Computed values

## gas-phase reaction IrCl(PF3)2 + NH3 → Ir(NH2)(PF3)2 + HCl
ωB97M(2)//PBE0-D3(BJ) results
remark: not checked against measurements
reaction enthalpy at 298 K: 54.3 kJ/mol

## electron-attachment-induced cleavage of vapor-phase TaF₂Cl₃ into neutral TaFCl₃ and the atomic fluorine anion
PBE0-D3(BJ)//ωB97X-D3(BJ) results
remark: not checked against measurements
thermochemical threshold energy at 0 K: 2.23 eV

## Bi_3 on Ru(0001)-(2×2)-O (0.25 ML, hcp sites), lowest-energy 2D structure, lying flat
r2SCAN+rVV10 results
remark: the slab's magnetism may be an artefact
shortest Bi-Bi distance within the cluster: 3.31 Å
shortest distance to a surface Ru atom: 2.69 Å
net Bader charge on the cluster: 0.99 e
net Hirshfeld spin moment on the cluster: 0.0 μB
adhesion energy against the free cluster frozen in this shape (positive if bound): 7.73 eV

## Lu/Ta co-doped tetragonal HfO₂ (P42/nmc) with 12.5% Lu and 12.5% Ta on the cation sites, stress-free, Hf₂₄Lu₄Ta₄O₆₄ SQS supercell, one configuration
r²SCAN results
remark: not checked against measurements
shortest edge of the pseudocubic cell: 5.078 Å
middle edge of the pseudocubic cell: 5.091 Å
longest edge of the pseudocubic cell: 5.190 Å